Calculated properties

crystal  space group  system  theory  formation energy [eV atom⁻¹]
Cs2MgBr4  I4/mmm  -  r2SCAN+rVV10  -1.94
Ra2BiTaO6  R-3m  -  HSE06  -2.48
KSr2PCl2  P-3m1  -  r²SCAN  -2.04
AcSbTe  Pnma  -  GGA-PBE  -1.24
BiRbTe2  R-3m, No. 166  -  r²SCAN  -0.73
Li3PaSe4  C2/m, No. 12  -  r2SCAN+rVV10  -1.50
GeIrSc  Pnma, No. 62  -  r²SCAN  -1.03
Li3BiF6  Pmn21  -  r²SCAN  -2.91
H5LaPtSr  P-6m2, No. 187  -  r²SCAN  -0.63
Cu5Ga2Y12  Imm2, No. 44  -  r²SCAN  -0.26
La4Y7Mg7Zn2  P4mm  no spin  r²SCAN  -0.14
CsInTe2  I4/mcm  -  r2SCAN+rVV10  -0.92